Compound & Symmetry & Functional & Remark & Formation enthalpy [eV atom⁻¹] \\
\hline
Al2AsSb & P3m1 & WC & doubtful: it includes the strain energy of another functional's geometry & -0.26 \\
MgNa$_2$SnSSe$_3$ & #8 & r2SCAN & - & -1.06 \\
WMo$_2$AlC$_2$ & #194 & SevenNet-0 (machine-learned potential) & - & -0.13 \\
lithium gallium ditelluride (LiGaTe$_2$) & #140 & SCAN & doubtful: it includes the strain energy of another functional's geometry & -0.57 \\
YRuRh$_2$C & #123 & PBEsol & - & -0.42 \\
Ca$_2$MgS$_3$ & #9 & r²SCAN-L & - & -1.90 \\
Nb3Ir & Pm-3n & vdW-DF2 & doubtful: it includes the strain energy of another functional's geometry & -0.36 \\
Cs$_3$O$_4$F & #139 & SevenNet-l3i5 (machine-learned potential) & - & -1.31 \\
BaCa$_2$O$_3$ & #71 & LDA & - & -3.12 \\
ZnHgWO$_4$ & #9 & LDA & - & -1.82 \\
Co$_2$Al$_3$ & #139 & r2SCAN & - & -0.47 \\
Y$_2$IrSi & #38 & r2SCAN & - & -0.95 \\